Calculated properties

## gas-phase dissociative ionization e⁻ + CoCp(PF3) → Co(PF3) + Cp⁺ + 2 e⁻
ωB97M-V//ωB97X-D3(BJ) results
remark: not checked against measurements; spin-contaminated
E_th (thermochemical, 0 K): 12.32 eV

## gas-phase ion-pair formation e⁻ + Si(NMe2)3(OH) → Si(NMe2)2(OH)⁻ + NMe2⁺ (rearranged) + e⁻
ωB97M-V//ωB97X-D3(BJ) results
remark: not checked against measurements
E_th (thermochemical, 0 K): 8.91 eV

## the gas-phase dissociative electron attachment e⁻ + TeH(NiPr2) → Te(NiPr2) + H⁻
CCSD(T)//ωB97X-D3(BJ) results
remark: not checked against measurements
E_th (thermochemical, 0 K): 1.72 eV

## gas-phase dissociative ionization e⁻ + SeH(OSiMe3) → Se(OSiMe3) + H⁺ + 2 e⁻
B2GP-PLYP-D3(BJ)//ωB97X-D3(BJ) results
remark: not checked against measurements
E_th (thermochemical, 0 K): 16.44 eV

## the gas-phase ion-pair formation e⁻ + MgPh2 → MgPh⁺ + Ph⁻ + e⁻
PBE0-D3(BJ)//ωB97X-D3(BJ) results
remark: not checked against measurements
E_th (thermochemical, 0 K): 8.62 eV

## gas-phase dissociative ionization e⁻ + Ti(NH2)3(NMe2) → Ti(NH2)3 + NMe2⁺ (rearranged) + 2 e⁻
B2GP-PLYP-D3(BJ)//ωB97X-D3(BJ) results
remark: not checked against measurements
E_th (thermochemical, 0 K): 9.12 eV

## the gas-phase dissociative ionization e⁻ + Ru(MeCp)H → RuH⁺ + MeCp + 2 e⁻
CCSD(T)//ωB97X-D3(BJ) results
remark: not checked against measurements; a large triples correction; a ground state's spin is unsure
E_th (thermochemical, 0 K): 12.26 eV

## PH(NiPr2)⁻ + H dissociation channel of electron attachment to an isolated PH2(NiPr2) molecule
B2GP-PLYP-D3(BJ)//ωB97X-D3(BJ) results
remark: not checked against measurements
E_th (thermochemical, 0 K): 2.39 eV

## gas-phase dissociative electron attachment e⁻ + TaCl4(Me-amd) → TaCl3(Me-amd) + Cl⁻, Me-amd: N,N'-dimethylacetamidinato
PBE0-D3(BJ)//ωB97X-D3(BJ) results
remark: not checked against measurements
E_th (thermochemical, 0 K): 0.37 eV

## gas-phase dissociative electron attachment e⁻ + ScH(iPr)2 → ScH(iPr) + iPr⁻
CCSD(T)//ωB97X-D3(BJ) results
remark: not checked against measurements
E_th (thermochemical, 0 K): 3.07 eV

## gas-phase ion-pair formation e⁻ + Bi(NMe2) → Bi⁻ + NMe2⁺ (rearranged) + e⁻
PBE0-D3(BJ)//ωB97X-D3(BJ) results
remark: not checked against measurements; a ground state's spin is unsure
E_th (thermochemical, 0 K): 6.31 eV

## gas-phase dissociative electron attachment e⁻ + La(SiMe3)Cl2 → La(SiMe3)Cl⁻ + Cl
r²SCAN-D4//ωB97X-D3(BJ) results
remark: not checked against measurements
E_th (thermochemical, 0 K): 4.33 eV

## gas-phase dissociative electron attachment e⁻ + La(NH2)(NMe2)2 → La(NMe2)2 + NH2⁻
r²SCAN-D4//ωB97X-D3(BJ) results
remark: not checked against measurements
E_th (thermochemical, 0 K): 3.24 eV

## BCl2 + rearranged NiPr2⁺ + 2e⁻ channel in the electron ionization of gas-phase BCl2(NiPr2)
B2GP-PLYP-D3(BJ)//ωB97X-D3(BJ) results
remark: not checked against measurements
E_th (thermochemical, 0 K): 9.80 eV

## gas-phase dissociative ionization e⁻ + SbMe2(tBu) → SbMe(tBu) + CH3⁺ + 2 e⁻
PBE0-D3(BJ)//ωB97X-D3(BJ) results
remark: not checked against measurements
E_th (thermochemical, 0 K): 12.46 eV

## gas-phase dissociative ionization e⁻ + InMe2(iPr-amd) → InMe2 + iPr-amd⁺ (rearranged) + 2 e⁻, iPr-amd: N,N'-diisopropylacetamidinato
B2GP-PLYP-D3(BJ)//ωB97X-D3(BJ) results
remark: not checked against measurements
E_th (thermochemical, 0 K): 9.31 eV